Simulation summary

TaN (P-6m2), free-standing 0.92 nm diameter [2-1-10] nanowire, 18 atoms per repeat, as Ta9N9, in a competing spin state with moments of up to 0.22 μB that sum to 0.29 μB
functional: RPBE on rescaled r2SCAN geometries
remark: not checked against measurements; functionals differ widely on its moments; another spin state competes
Sharvin conductance per unit area for current along the wire axis at 300 K: 0.471 ×10¹⁵ S/m²